rev-vdW-DF2 gives the band of the Hf-N stretch of N bonded to two C and Hf (mixed with the rock of CH3 bonded to C; rock of CH3 bonded to N; the higher in wavenumber of 2 such; 2 modes per cell) at the reacting site after the step N-H* + Hf(NEtMe)4 → N-Hf(NEtMe)3* + HNEtMe on alpha-cristobalite SiO2 (101) surface carrying 4.9 × 10¹⁴ NH2/cm² (lateral cell size 1.6 nm²) (remark: one of several forms of this termination; the product may have lower forms) an average interatomic distance in the bonds that stretch of 2.073 angstrom.
r²SCAN+rVV10 gives the band of the antisymmetric Si-N stretch of NH bonded to two Si (one mode per cell) at the reacting site after the step N-H* + SiMe3(NMe2) → N-SiMe3* + HNMe2 on β-Si3N4(10-10) with 4.5 NH2 and 4.5 NH per nm² (1.3 nm² cell) (remark: the product may have lower forms) an average interatomic distance in the bonds that stretch of 1.733 angstrom and a longitudinal interatomic force constant (Cartesian IFC) of the bond of 18.2 eV/Å².
PBEsol predicts that the band of the C-H stretch of CH bonded to two C and two Mo (4 modes per cell) at the reacting site before the step C5H5* → C5H4* + H* (earlier: Cp is adsorbed alone) on Mo(110) (clean) (lateral cell size 1.1 nm²) has an average interatomic distance in the bonds that stretch of 1.098 angstrom.
r²SCAN+rVV10 predicts that the band of the symmetric W-O stretch of O bonded to C and two W (mixed with the Mo-C stretch of C bonded to Mo and O; 2 modes per cell) at the reacting site after the step Mo(CO)6 → Mo(CO)5* + CO* on W(110) (clean) (lateral cell size 1.1 nm²) (remark: the product may have lower forms) has an average interatomic distance in the bonds that stretch of 2.127 angstrom, a longitudinal interatomic force constant (Cartesian IFC) of the bond of 8.3 eV/Å² and a relative contribution of the named vibration to the band of 28 %.
PBEsol gives the band of the antisymmetric Mo-O stretch of O bonded to Mo and Ru (one mode per cell) at the reacting site before the step MoO2Cl* → MoO2* + Cl* (earlier: MoO2Cl2 dissociates at its bond to Cl) on Ru(0001) (clean) (lateral cell size 1.0 nm²) an average interatomic distance in the bonds that stretch of 1.782 angstrom.
rev-vdW-DF2 gives the band of the symmetric Si-H stretch of SiH2 bonded to two Si (one mode per cell) at the reacting site after the step Si2H6(g) → Si2H5* + H* (at two neighbouring top atoms (bare Si and bare Si)) on H-terminated Si(111) (apart from the reaction site) (lateral cell size 1.2 nm²) (remark: the product may have lower forms) an average interatomic distance in the bonds that stretch of 1.502 angstrom.
rev-vdW-DF2 predicts that the band of the Hf-Cl stretch of Cl bonded to Hf (one mode per cell) at the reacting site before the step HfCl3* → HfCl2* + Cl* (earlier: HfCl4 dissociates at its bond to Cl) on bare monoclinic ZrO2(-111) (1.3 nm² cell) has an average interatomic distance in the bonds that stretch of 2.326 angstrom.
PBEsol predicts that the band of the Cu-O stretch of O bonded to Cu and Mo (one mode per cell) at the reacting site after the step MoO2Cl2 → MoO2Cl* + Cl* on Cu(100) (clean) (lateral cell size 1.0 nm²) (remark: the product may have lower forms) has an average interatomic distance in the bonds that stretch of 1.994 angstrom.
PBEsol predicts that the band of the antisymmetric C-H stretch of CH3 bonded to N (2 modes per cell) at the reacting site after the step SiMe3* → SiMe2* + Me* (earlier: SiMe3(NMe2) dissociates at its bond to NMe2) on bare Ir(111) (1.0 nm² cell) (remark: the product may have lower forms) has an average interatomic distance in the bonds that stretch of 1.106 angstrom.
r²SCAN+rVV10 gives the band of the In-O stretch of OH bonded to Hf and In (one mode per cell) at the reacting site after the step O-HfCl3* + H2O → O-HfCl2(OH)* + HCl (earlier: HfCl4 binds at O-H and loses Cl as HCl) on OH-terminated amorphous InGaZnO4 (6.9 OH nm⁻²) (lateral cell size 1.2 nm²) (remark: one small patch, and a learned potential made the glass; other bonds also changed, which the equation doesn't show; the product may have lower forms) an average interatomic distance in the bonds that stretch of 2.111 angstrom, a longitudinal interatomic force constant (Cartesian IFC) of the bond of 8.0 eV/Å² and a relative contribution of the named vibration to the band of 58 %.
r²SCAN+rVV10 predicts that the band of the C-C stretch of CH3 bonded to C (mixed with the rock of CH3 bonded to N; the highest in wavenumber of 3 such; one mode per cell) at the reacting site after the step Hf(NEtMe)4 → Hf(NEtMe)3* + NEtMe* on bare buckled-dimer Ge(100)-p(2×2) surface (lateral cell size 1.3 nm²) (remark: the product may have lower forms) has an average interatomic distance in the bonds that stretch of 1.512 angstrom, a longitudinal interatomic force constant (Cartesian IFC) of the bond of 19.7 eV/Å² and a relative contribution of the named vibration to the band of 41 %.
PBEsol predicts that the band of the antisymmetric Hf-O stretch of O bonded to two Hf (one mode per cell) at the reacting site after the step O-H* + Hf(OMe)4 → O-Hf(OMe)3* + MeOH on hydroxylated m-HfO2(-111) (2.3 terminal OH and 2.3 μ-OH per nm²) (lateral cell size 1.3 nm²) (remark: the product may have lower forms) has an average interatomic distance in the bonds that stretch of 1.932 angstrom.
r²SCAN+rVV10 predicts that the band of the O-H stretch of OH bonded to two Al (the higher in wavenumber of 2 such; 2 modes per cell) at the reacting site before the step O-H* + HfBr4 → O-HfBr3* + HBr on (0001)-oriented α-Al2O3 with a hydroxylated surface (15.3 bridging OH sites/nm²) (lateral cell size 1.4 nm²) has an average interatomic distance in the bonds that stretch of 0.957 angstrom and a longitudinal interatomic force constant (Cartesian IFC) of the bond of 51.1 eV/Å².